Calculated properties

| Formula | Symmetry | Functional | Eg^dir (QSGW) [eV] | experiment |
|---|---|---|---|---|
| Hg2CdTeSe2 | Cmc2_1 | QSGW | 0.65 | - |
| In4As3P | Pmm2 | QSGW | 0.79 | - |
| cubic Sc2O3 | - | QSGW | 7.87 | band gap 6.0 eV (approximate) |
| LiNbO3-type MgSnO3 | - | QSGW | 6.27 | - |